LAK on r2SCAN geometries gives a Zn atom (bonded to 5 O; 3.21 Å from the defect) at an O vacancy holding one H (charge -1; as H on metal; the missing O was bonded to 1 Ga and 2 Zn; nearest metals Zn at 1.3 Å, Zn at 1.6 Å, Ga at 1.7 Å, In at 3.1 Å and Zn at 3.5 Å) in a-InGaZnO₄ (low density, 5.24 g/cc) (remark: such values missed their lab check; a learned potential made the glass; metals trap two of the electrons, and in HSE06 such forms are almost never as stable as charge +1) a ⁶⁷Zn quadrupole coupling constant (C_Q) of -12.1 MHz.